Calculated properties

N_O defect near the interface of SiO₂ with the polar faces of GaN, 1.3 Å from the Ga-face GaN (0001) interface (interface 1) into the amorphous SiO₂, bonded to 1 Ga + 1 Si
functional: HSE06
remark: one site in one model; includes a wider rearrangement of the stack; this method missed its lab check
effective correlation energy U (charge +1): 0.14 eV

interstitial O in amorphous InGaZnO4 (cooled at 3 K/ps), at a site where it rests at charge 0 as a peroxide ion, with O bonded to Ga at 2.01 Å, In at 2.19 Å, In at 2.30 Å, and O bonded to Zn at 1.96 Å, In at 2.42 Å
functional: HISS
remark: a learned potential made the glass; not checked against measurements, and a related check on crystals missed; a single hole may be bound too weakly; one site in one model
effective correlation energy U: -0.55 eV

S-on-O substitution near the interface between an amorphous Al₂O₃ overlayer and a MoS₂ monolayer, within a-Al₂O₃, 6.6 Å beyond interface 1, first shell of 3 Al
functional: HSE06+D3(BJ)
remark: one site in one model; includes a wider rearrangement of the stack; this method missed its lab check
effective correlation energy U (charge +1): -1.74 eV

near-interface H interstitial in the nitrided SiO₂/4H-SiC(112̄0) stack, 0.2 Å into the 4H-SiC from interface 1, bonded to 1 N at charge +1, bonded to 1 Si at charge -1
functional: HISS
remark: one site in one model; the same calculation in HSE06 missed its lab check
effective correlation energy U (charge 0): -2.91 eV

nitrogen incorporated in place of oxygen in an amorphous oxide of In, Ga and Zn in the atomic ratio 2:3:1, O site with d(O–Ga) = 1.98 Å and d(O–In) = 2.14, 2.20, 2.28 Å in the defect-free cell
functional: r2SCAN
remark: a learned potential made the glass; not checked against measurements, and a related check on crystals missed; a single hole may be bound too weakly; one site in one model
effective correlation energy U: -1.31 eV

nitrogen vacancy (V_N) in the vicinity of the Al₂O₃/Al₀.₂₅Ga₀.₇₅N(0001) interface, d = 6.1 Å from interface 2 into Al₀.₂₅Ga₀.₇₅N, (0001̄) N-face of Al₀.₂₅Ga₀.₇₅N abutting Al₂O₃, NN: 4 Ga
functional: TASK
remark: one site in one model; the same calculation in HSE06 missed its lab check
effective correlation energy U (charge +1): 2.51 eV
effective correlation energy U (charge 0): 0.01 eV

interstitial carbon near the 4H-SiC(0001)/Al₂O₃ interface, 4.0 Å into the amorphous Al₂O₃ from interface 2, the C face, (0001̄), of 4H-SiC against Al₂O₃, bonded to 1 Al + 2 O at charge +2, bonded to 5 Al at charge -4
functional: r2SCAN
remark: one site in one model; includes a wider rearrangement of the stack; not converged with the cell's size; its depth differs with its charge; the same calculation in HSE06 missed its lab check
effective correlation energy U (charge 0): 2.46 eV
effective correlation energy U (charge -1): -1.16 eV
effective correlation energy U (charge -2): 0.35 eV

a Si vacancy near the interface of HfO2/SiO2 on Si(001), 1.7 Å into the Si from interface 1, the upper (001) face of Si against SiO2, at a site bonded to 4 Si
functional: r2SCAN
remark: one site in one model; includes a wider rearrangement of the stack; not converged with the cell's size; the same calculation in HSE06 missed its lab check
effective correlation energy U (charge -1): 0.55 eV